Computed values

BaCu<sub>3</sub>O<sub>4</sub> (Cmmm) by r²SCAN+U -> calculated density 5.44 g/cc, decomposition energy ΔE<sub>d</sub> (compound minus competing phases) 9 meV/atom
ZnBe<sub>2</sub>Te<sub>3</sub> (Cmc2<sub>1</sub>) by r²SCAN -> direction-averaged CLTE at 300 K (full QHA with r2SCAN) 9.3 10⁻⁶/K, absolute ratio of negative- to positive-Grüneisen mode contributions to thermal expansion at 300 K, calculated with r²SCAN 2 %
(100)-oriented ordered Mg<sub>0.75</sub>Cd<sub>0.25</sub>S surface (Pm-3m) by r²SCAN -> specific surface energy 0.5 J/m²
CaAs2O6 (P-31m), temperature: 300 by HSE -> κ<sub>L</sub>,c (300 K, BTE, HSE06) 7.50 W/m·K
Si<sub>3</sub>F<sub>10</sub> (P1) by DD-r²SCANH -> minimum direct energy gap less the fundamental gap with the dielectric-dependent hybrid DD-r²SCANH 0.00 eV
Ba<sub>3</sub>Y<sub>4</sub>O<sub>9</sub> (P6<sub>3</sub>22) by r²SCAN -> volume 17 Å³ per atom
YMo2SbO9 (C2/c) by r²SCAN -> volume 16 Å³ per atom
Mg<sub>5</sub>Al<sub>6</sub>O<sub>14</sub> (R3) by HSE -> calculated band-gap energy 6.8 eV